DFT results

Cs2 H2 Te1 [C2/c], biaxial ε∥ = +1%, (010) plane by MS-PBEl → energy relative to the unstrained cell 0.351 meV/atom, mean in-plane stress, positive in tension 0.069 GPa
Ba1 Hg4 Y2 [Immm] by DFT-r2SCAN → density 9.444 g/cm³, mean distance to the nearest neighbour 3.112 Å, lattice constant a 3.807 Å, lattice constant b 4.963 Å, lattice constant c 20.80 Å, mean distance from the Y site to its 7 nearest neighbours 3.154 Å
Na4 O5 Te1 [I4], in the Ag4TeO5 lattice by DFT-r2SCAN → calculated band gap 2.22 eV
Ge3 Ni1 S4 [Pmmm] by DFT-PBEsol → volume 16.9 Å³/atom
In1 Mg1 Ru1 [Amm2], -3.6% biaxial strain in (001), no Poisson relaxation by DFT-r2SCAN → mean distance to the nearest neighbour 2.709 Å, shortest distance from In to its first shell of neighbours 2.692 Å, longest distance from In to its first shell of neighbours 3.498 Å
Nb7 W5 [Cmmm] by PET-OMat-S (machine-learned potential) (remark: without LO-TO splitting) → highest zone-center phonon 238 cm-1
C4 Mo1 Si3 [Amm2], at 6 GPa by SCAN → density of states within about 0.2 eV of the Fermi level 0.228 states/eV per atom
Ir2 V3 [P4/mmm] by SOGGA11 → volume 14.2 Å³/atom
Fe7Si [I4/mmm] by HSE03 → magnetic moment 2.32 μB/atom
K3 Te4 V1 [I-43m] by r2SCAN+D3(BJ)-ATM → electron effective mass 0.85 m_e
In1 Te2 [P-3m1], biaxial ε∥ = +1%, (10-10) plane by DFT (LDA) → volume 28.9 Å³/atom
ordered Ca3As1.5P0.5 [Cm] by DFT (LDA) (remark: doubtful) → electron effective mass 0.64 m_e
CoRuP2 [P21/m] by MACE-MPA-0 (machine-learned potential) → lowest optical phonon at the zone centre (negative if imaginary) 76.47 cm⁻¹
HgSbP [R3m], on the lattice of HgAsP by DFT (LDA) (remark: doubtful: it relaxed to a cell whose proportions differ from the given one's by over 8%) → density of states within about 0.2 eV of the Fermi level 0.333 states/eV per atom, mean Fermi velocity 7.111 10⁵ m/s
Na2 S2 Sr1 [I4/mmm], in the SrAg2S2 lattice by HSE06+BSE → binding energy of the lowest direct exciton 0.437 eV, refractive index at 589 nm with excitons 2.415
VMo2NbO8 [P2/m] by DFT-PBEsol → formation energy -2.27 eV/atom
TiNbSb [P4/nmm] by r2SCAN+SOC → calculated band gap 0.00 eV
Ag4 In4 S6 Se1 Te1 [P1] by DFT-r2SCAN → hole mass (harmonic mean over directions) 0.315 m_e
Ca2Al3Ga5 [Amm2], +2% biaxial strain in the (010) plane by DFT-r2SCAN (remark: doubtful) → energy relative to the unstrained cell 5.885 meV/atom
C1 Hf2 Pb2 [R-3m] by PET-MAD-S 1.6 (machine-learned potential) → volume 21.5 Å³/atom
Ge13SiC2 [Cm], -2% uniaxial strain along [001] by DFT-r2SCAN → volume 19.3 Å³/atom
Co3 Si5 W1 [I-4m2] by HISS+SOC → density of states within about 0.2 eV of the Fermi level 0.189 states/eV per atom
Rh1 Ta5 [Cmmm], uniaxially strained by +3% along [100] by WC (remark: doubtful: the average over energy may be far from the value at the Fermi level itself, and can even change the other way) → density of states within about 0.2 eV of the Fermi level 0.715 states/eV per atom
Al1 In2 N3 [P3m1] by rSCAN → volume 13.8 Å³/atom